Computed values

compound	space group	system	experiment	functional	result
hexagonal Al3Ir	P63/mmc, No. 194	-	c = 7.756 Å (Na3As type)	DFT-r2SCAN	lattice parameter a 4.270 Å; c 7.745 Å
triclinic Ag4Au4GaSn15	P1, No. 1	-	-	DFT-HSE06	density of states N(E) averaged over approximately EF ± 0.4 eV 0.379 states/eV per atom
trigonal Pd13Tl9	P-3m1, No. 164	neutral palladium monovacancy (site 4 of 4), 44-atom supercell	-	BEEF-vdW	density of states N(E) averaged over approximately EF ± 0.4 eV 0.378 states/eV per atom
tetragonal PdV2	P4/nmm, No. 129	-	-	DFT-PBEsol	bulk elastic modulus 201 GPa
rhombohedral Bi2InSe4	R-3m, No. 166	freestanding sheet, 2-layer	-	LDA+SOC	computed energy band gap 0.00 eV
tetragonal Pt4RhTa5 (101)	P4/mmm, No. 123	11.1 Å thick film	-	DFT-r2SCAN	surface formation energy 2.90 J m⁻²
BaSrPt	P3m1	(11-20) surface, 6.6 Å film	-	DFT-r2SCAN	work function 2.51 eV
trigonal Ge2SiTi6	P31m, No. 157	neutral titanium-on-germanium antisite defect, 54-atom supercell	-	WC	density of states N(E) averaged over approximately EF ± 0.4 eV 0.772 states/eV per atom
monoclinic CrF2O2	P21/c, No. 14	vanadium-on-chromium substitution, 1 of 8 replaced	-	DFT-r2SCAN	net magnetic moment of the simulation cell (spin only) 1 μ_B; maximum atom-resolved spin moment 0.620 μ_B
monoclinic CdGa2SrZn	C2, No. 5	-	-	DFT-r2SCAN	density of states N(E) averaged over approximately EF ± 0.4 eV 0.331 states/eV per atom
rhombohedral AsInTeZn (11-20)	R3m, No. 160	10.7 Å thick film	-	DFT-HSE06	mean nearest-neighbour distance 2.539 Å; extent of the slab's atomic coordinates along the surface normal 9.168 Å; smallest interatomic separation 2.418 Å
monoclinic C2Cu2N2SSe	Pm, No. 6	-	-	DFT-r2SCAN	orientationally averaged effective hole mass (harmonic average) 0.613 m_0